{"formula": "the reaction Ta(NH2)Br4* → Ta(HBr)(NH)Br3* on N-terminated ε-TaN(10-11)", "xc": "harmonic transition-state theory on r²SCAN+rVV10//rev-vdW-DF2", "remark": "the same calculation in rev-vdW-DF2 missed its lab check on barriers; only an estimate, as no saddle converged; a reactant or product has no intact minimum", "log10 of the backward rate constant in s⁻¹ (300 °C)": 8.8}
{"formula": "gas-phase ion-pair formation e⁻ + Ta(tBu)F4 → Ta(tBu)F3⁺ (rearranged) + F⁻ + e⁻", "xc": "ωB97M-V//ωB97X-D3(BJ)", "remark": "not checked against measurements", "thermochemical threshold energy at 0 K [eV]": 9.25}
{"formula": "wurtzite AlN", "sg": "P6₃mc", "case": "zinc interstitial defect", "xc": "r²SCAN with HSE06 band edges", "remark": "a lower state may be missing; such peaks were too low in GaN", "emission peak if radiative (hole capture at charge 0) [eV]": 2.84}
{"formula": "zincite (ZnO)", "case": "gold incorporated on the zinc sublattice, charge 0, spin 1/2, about Cs symmetry, nucleus: Zn with 4 O at 1.95 to 2.02 Å, 2.97 Å from the atom with the most spin, mean of 2 alike", "xc": "HSE06 hybrid DFT", "remark": "the isotropic part lacks core polarization", "isotropic ⁶⁷Zn hyperfine coupling a [MHz]": -7.20, "axial ⁶⁷Zn hyperfine coupling b (A∥ = a + 2b) [MHz]": -0.59}
{"formula": "amorphous In-Ga oxide (In:Ga = 1:1)", "case": "In atom (bonded to 6 O; to 5 O without the defect; 2.70 Å from the defect) at interstitial H (charge +1; as a hydroxyl; nearest metals In at 2.7 Å, Ga at 2.7 Å, In at 2.7 Å, Ga at 2.8 Å and In at 2.9 Å)", "xc": "LAK on r²SCAN geometries", "remark": "such values missed their lab check, which had only other elements; a learned potential made the glass; includes a lasting rearrangement of the glass", "quadrupole coupling C_Q of ¹¹⁵In [MHz]": -163}
{"formula": "ferromagnetic Ni(100) slab with one Ti-for-Ni substitution 5.2 Å below the surface", "xc": "r²SCAN+rVV10 on rescaled rev-vdW-DF2 geometries", "remark": "the same calculation in rev-vdW-DF2 missed its lab check on pure metals", "substitution energy (Ti taken from solid Ti, Ni returned to ferromagnetic solid Ni) [eV]": -1.26}
{"formula": "Ga₂O₃ with an amorphous structure", "case": "O atom (bonded to 3 Ga; 2.46 Å from the defect) at an O vacancy (charge +2; the missing O was bonded to 3 Ga; nearest metals Ga at 2.1 Å, Ga at 2.1 Å, Ga at 2.3 Å, Ga at 2.7 Å and Ga at 3.1 Å)", "xc": "r2SCAN meta-GGA", "remark": "not checked against measurements; a learned potential made the glass; without the cell's charged background, about 0.2 eV higher per unit of positive charge; with the core hole its sign may differ", "initial-state O 1s binding-energy shift (relative to its element's mean in the defect-free film) [eV]": 0.68, "initial-state O 1s binding-energy shift (relative to the same atom without the defect) [eV]": 0.65}
{"formula": "a-InGaZnO₄ (low density, 4.75 g/cc)", "case": "Zn atom (neighbours O at 1.92, 1.97 and 2.01 Å; nearest metal In at 2.77 Å; 5.1 Å from the defect) at an O vacancy (charge +1; the missing O was bonded to 2 In, 1 Ga and 1 Zn; nearest metals Ga at 1.9 Å, Zn at 2.4 Å, In at 2.7 Å, In at 2.8 Å and Zn at 3.4 Å)", "xc": "r2SCAN meta-GGA", "remark": "not checked against measurements; a learned potential made the glass; the isotropic part lacks core polarization; this form is never the stable one in HSE06", "isotropic ⁶⁷Zn hyperfine coupling [MHz]": 244, "principal ⁶⁷Zn hyperfine value (smallest in size) [MHz]": 231, "principal ⁶⁷Zn hyperfine value (middle in size) [MHz]": 236, "principal ⁶⁷Zn hyperfine value (largest in size) [MHz]": 264}
{"formula": "O vacancy near the monoclinic-HfO₂(001)/amorphous-SiO₂ interface", "case": "interface 2, depth 1.9 Å into a-SiO₂, 2 silicon neighbors", "xc": "HSE06 hybrid DFT", "remark": "one site in one model; a nearby site is lower; a lower state of another sort isn't counted; this method missed its lab check; includes rebonding", "mass-weighted displacement ΔQ between the charge states (+2/0) [amu^½ Å]": 19.3}
{"formula": "C substituting for Si at the (011) twin boundary in MnP-type NiSi", "case": "1.51 solute atoms per nm²", "xc": "DFT (PBEsol)", "remark": "not checked against measurements", "segregation energy from the same sort of site in bulk NiSi (negative if bound) (most stable site) [eV]": -0.37}
{"formula": "amorphous In-Ga-Zn oxide (In:Ga:Zn = 3:1:1)", "case": "O atom (neighbours In at 2.11 Å (which has 5 O), In at 2.14 Å (6 O), In at 2.18 Å (6 O), In at 2.31 Å (4 O); 2.59 Å from the defect) at an O vacancy (charge 0; the missing O was bonded to 4 In; nearest metals In at 1.9 Å, In at 2.0 Å, In at 2.6 Å, In at 2.6 Å and In at 3.6 Å)", "xc": "LAK on r²SCAN geometries", "remark": "such values missed their lab check; a learned potential made the glass", "quadrupole coupling C_Q of ¹⁷O [MHz]": -2.09, "field-gradient asymmetry η": 0.62}
{"formula": "gas-phase silylation Ru(EtCp)(dmpd) + SiH4 → Ru(EtCp)(SiH3) + Hdmpd", "case": "Hdmpd: 2,4-dimethyl-1,3-pentadiene, dmpd: 2,4-dimethylpentadienyl", "xc": "r²SCAN-D4//ωB97X-D3(BJ)", "remark": "not checked against measurements; the saddle lies below the separated products", "activation enthalpy at 298 K (from separated reactants, singlet path) [kJ/mol]": 21.0}